Computed values

1. IrCoNi2Si8 (space group R-3m), at 6 GPa: BEEF-vdW volume 13.3 Å³/atom
2. TiSn2 (space group Fddd): PET-OMat-S (machine-learned potential) modulus of rigidity (Hill average) 37.85 GPa, polycrystalline Young's modulus (Hill) 94.93 GPa, ν (Hill average) 0.254, polycrystalline longitudinal elastic wave velocity v_l 4.061 km/s, polycrystalline shear wave velocity 2.332 km/s, Debye temperature Θ_D from the average sound velocity 272.4 K